Simulation summary

Compound	Symmetry	Functional	Mean imaginary dielectric constant ε₂ due to interband transitions at wavelengths of 800 to 2500 nm
LaScIr2Al	I-4m2	r2SCAN	36
tetragonal SnAl$_2$AgBa	#107	r2SCAN	17
tetragonal TaTi$_2$Si$_2$	#127	r2SCAN	34
orthorhombic InPt$_4$Ti	#63	r2SCAN	35
orthorhombic PtRu$_2$Ta$_3$	#51	r2SCAN	42
TmRhSn	P-62m	r2SCAN	22
tetragonal Ir$_2$ZrSi$_2$	#139	r2SCAN	24
PrPdIn2	I4mm	r2SCAN	38
Ba2Pt6SnSi	C2/m	r2SCAN	30
orthorhombic CoZrB$_4$	#55	r2SCAN	37
Mg3Pd12Pt	P4/mmm	r2SCAN	52
tetragonal Co$_3$FeHf$_4$	#139	r2SCAN	15